Ca$_{2}$Pd$_{2}$Ag(100) surface (Immm, no. 71), 8.9-Å-thick slab by r2SCAN+SOC -> electron work function 3.2 eV
Ga$_{3}$NAsSb(100) surface (Imm2, no. 44), 7.5-Å-thick slab by SCAN+rVV10 -> electron work function 4.6 eV
Y2Sb (P4/nmm), (100) surface, 6.6 Å film by DFT-PBEsol -> electron work function 3.2 eV
Tl2HgSiTe4 (I-42m), (001) surface, 14.0 Å film by HISS -> electron work function 5.5 eV
TiRu$_{5}$Si$_{4}$(101) surface (P4/mmm, no. 123), 5.8-Å-thick slab by HISS -> electron work function 4.1 eV
Ti$_{4}$Mo$_{3}$(110) surface (C2/m, no. 12), 8.0-Å-thick slab by DFT (LDA) -> electron work function 3.5 eV
RuNi2Ga3 (P4/mmm), (110) surface, 8.5 Å film by hybrid DFT (HSE06) -> electron work function 4.8 eV
VNiSi(010) surface (Pnma, no. 62), 7.0-Å-thick slab by BEEF-vdW -> electron work function 4.8 eV
MgCu$_{2}$O$_{3}$(010) surface (Pmmn, no. 59), 9.3-Å-thick slab by DFT-PBEsol -> electron work function 5.5 eV
LaPdIn$_{2}$(001) surface (Cmcm, no. 63), 7.5-Å-thick slab by DFT (r2SCAN) -> electron work function 3.8 eV
Nb2VC2, (001) film, about 11 Å thick (on the ordered crystal's own axes), with W for the outermost V by DFT-PBEsol -> electron work function 3.6 eV
CaLa$_{2}$Zn(001) surface (Immm, no. 71), 12.3-Å-thick slab by hybrid DFT (HSE06) -> electron work function 2.5 eV
PdPt2Sb2 (R-3m), (11-20) surface, 8.0 Å film by r2SCAN+SOC -> electron work function 4.8 eV
VW8 (I4/mmm), (110) surface, 19.9 Å film by BEEF-vdW -> electron work function 5.0 eV
Ni$_{2}$CuAl(100) surface (I4/mmm, no. 139), 5.6-Å-thick slab by mBEEF -> electron work function 4.7 eV
Pt$_{4}$In(100) surface (I4/m, no. 87), 6.3-Å-thick slab by hybrid DFT (HSE06) -> electron work function 4.9 eV